Simulation summary

AgAl5 (P-3m1), (10-10) surface, 9.9 Å film
functional: DFT (PBEsol)
work function: 4.16 eV

BiRhBr₆, neutral rhodium vacancy in a sheet, supercell of 32 atoms
functional: HSE03
electron affinity (EA): 6.83 eV

Ti₃NTe (Cmcm, #63), tungsten incorporated on the titanium sublattice (site 2 of 2), 1 out of 18
functional: r2SCAN meta-GGA
substitutional energy: 2.27 eV

Hf₂ZrS₄Se₂ (Cm, #8), freestanding sheet, 1L
functional: DFT-LDA
remark: doubtful
electron band mass: 0.38 mₑ

Ta₃Mo₅C₄N₄ (Cm, #8)
functional: r²SCAN+SOC
D(E) averaged from about 0.4 eV below to about 0.4 eV above E_F: 0.314 states/eV per atom

Mg2Rh2Al (P4/mbm), (100) surface, 9.4 Å film
functional: DFT (PBEsol)
work function: 3.80 eV

TaNb₄Si₃ (100) (I4/mcm, #140), slab thickness = 10.0 Å
functional: HSE06 hybrid DFT
remark: doubtful: it includes the strain energy of another functional's geometry
surface energy γ: 2.81 J/m^2

glaserite-type Rb₃NaRu₂O₈, neutral sodium self-interstitial, 28-atom host supercell, chemical potentials taken from the elemental phases
functional: DFT (PBEsol)
E_f: -1.15 eV

CdAl₄SbAs₃Se (Pm, #6)
functional: B1WC
calculated bandgap energy: 1.68 eV

HfNbN₂ (P6̄m2, #187), neutral carbon in an interstitial position, 48-atom host supercell, chemical potentials taken from the elemental phases
functional: r²SCAN+SOC
remark: doubtful: it includes the strain energy of another functional's geometry
E_f: 4.86 eV

AlGa4N3As2 (P1)
functional: HSE06 hybrid DFT
density: 5.513 g/cm³
nearest-neighbor distance averaged over all atoms: 2.042 Å
lattice constant a: 4.945 Å
cell length b: 5.973 Å
lattice parameter c: 6.079 Å
average distance from Ga to its 2 nearest neighbors: 2.008 Å

VWMoGe₆ (100) (Fmm2, #42), slab thickness = 7.0 Å
functional: r2SCAN meta-GGA
net magnetization: 0.28 μ_B/atom

YPdBi₂ (100) (P4/nmm, #129), slab thickness = 4.6 Å
functional: DFT (PBEsol)
surface energy γ: 0.78 J/m^2

Ni₅Al₃ (Cmmm, #65), arsenic incorporated on the aluminum sublattice (next to 4 Al and 8 Ni), 1 out of 12
functional: DFT (PBEsol)
D(E) averaged from about 0.4 eV below to about 0.4 eV above E_F: 0.498 states/eV per atom

YTi₂Pd₉ (P4/mmm, #123), neutral titanium-on-palladium antisite defect (site 2 of 4), 24-atom host supercell, chemical potentials taken from the elemental phases
functional: DFT (PBEsol)
E_f: 0.94 eV

ordered In₀.₃₇₅Ga₀.₆₂₅P (Amm2, #38), tin incorporated on the phosphorus sublattice (site 1 of 5), 1 out of 16
functional: HLE16
calculated largest gap near E_F: 0.462 eV
calculated gap between the highest occupied and lowest unoccupied levels: 0.000 eV